SrSn3Te3Se (Amm2) by WC (remark: doubtful: it includes the strain energy of another functional's geometry) → enthalpy of formation -0.7 eV atom⁻¹
orthorhombic Y2Si3Al3 (Pmmm, no. 47) by LDA → enthalpy of formation -0.4 eV atom⁻¹
tetragonal TiAuSi2 (P4/mmm, no. 123) by GGA-PBEsol → enthalpy of formation -0.3 eV atom⁻¹
Ti4Pt3NiGe4 (R3m) by PET-OMat-S (machine-learned potential) → enthalpy of formation -0.8 eV atom⁻¹
MgRuIrAl (F-43m) by HSE → enthalpy of formation -0.6 eV atom⁻¹
CsTcF6 (Fm-3m) by GGA-PBEsol → enthalpy of formation -2.3 eV atom⁻¹
monoclinic HfPt2S6 (C2/m, no. 12) by optB88-vdW (remark: doubtful: it includes the strain energy of another functional's geometry) → enthalpy of formation -0.9 eV atom⁻¹
rhombohedral ZnInAsS (R3m, no. 160) by r²SCAN → enthalpy of formation -0.6 eV atom⁻¹
LaSn3P4 (Pm-3m) by HSE (remark: doubtful: it includes the strain energy of another functional's geometry) → enthalpy of formation -0.3 eV atom⁻¹
Y2Sb (P4/nmm) by SevenNet-l3i5 (machine-learned potential) → enthalpy of formation -0.8 eV atom⁻¹
trigonal Ba2Rh (P-3m1, no. 164) by LDA → enthalpy of formation -0.1 eV atom⁻¹
tetragonal WPd3 (I4/mmm, no. 139) by HSE → enthalpy of formation -0.1 eV atom⁻¹
Cu3Mn (R-3m) by PET-OMat-S (machine-learned potential) (remark: not the ground state) → enthalpy of formation 0.2 eV atom⁻¹
Ga5AlP6 (C222) by GGA-PBEsol → enthalpy of formation -0.4 eV atom⁻¹
La3NOSe2 (C2/m) by SevenNet-0 (machine-learned potential) → enthalpy of formation -2.3 eV atom⁻¹
hexagonal TiRu3 (P6_3/mmc, no. 194) by LDA (remark: doubtful: it includes the strain energy of another functional's geometry) → enthalpy of formation -0.2 eV atom⁻¹
orthorhombic TiCuAl4 (Amm2, no. 38) by r²SCAN → enthalpy of formation -0.3 eV atom⁻¹
SrZrF6 (P312) by rev-vdW-DF2 → enthalpy of formation -3.9 eV atom⁻¹
rhombohedral Nb2InC (R3m, no. 160) by r²SCAN → enthalpy of formation -0.6 eV atom⁻¹
trigonal Sc2O2S (P-3m1, no. 164) by r²SCAN → enthalpy of formation -3.4 eV atom⁻¹ [lab value: Sc2O2S (hexagonal, P63/mmc): formation enthalpy -1828 kJ/mol (298 K)]
SrHfAs2O8 (P-3m1) by r²SCAN+D3(BJ) → enthalpy of formation -2.4 eV atom⁻¹
tetragonal CaNi3B (P4mm, no. 99) by HSE → enthalpy of formation -0.2 eV atom⁻¹
orthorhombic Hf2ZrTi3Nb3Ga3 (Cmm2, no. 35) by GGA-PBEsol → enthalpy of formation -0.3 eV atom⁻¹
hexagonal WP (P6_3/mmc, no. 194), initially NiAs-type by HSE (remark: doubtful: it includes the strain energy of another functional's geometry) → enthalpy of formation -0.4 eV atom⁻¹
Hf2ZrSe4Te2 (P3m1) by GGA-PBEsol (remark: doubtful: it includes the strain energy of another functional's geometry) → enthalpy of formation -1.1 eV atom⁻¹
tetragonal LiCd2AlO4 (I-42m, no. 121) by r²SCAN → enthalpy of formation -2.0 eV atom⁻¹
orthorhombic Sr2AuSb (Amm2, no. 38) by GGA-PBEsol → enthalpy of formation -0.9 eV atom⁻¹
hexagonal SiPdGe (P-62m, no. 189) by r²SCAN → enthalpy of formation 0.1 eV atom⁻¹
rhombohedral Y2Au3Zn (R-3m, no. 166) by HSE → enthalpy of formation -0.6 eV atom⁻¹
tetragonal LaCuSi (I-4m2, no. 119) by GGA-PBEsol → enthalpy of formation -0.6 eV atom⁻¹
triclinic LiCaBO3 (P-1, no. 2) by RPA@r²SCAN → enthalpy of formation -2.9 eV atom⁻¹
Ir2Te (P63/mmc) by GGA-PBEsol → enthalpy of formation 0.4 eV atom⁻¹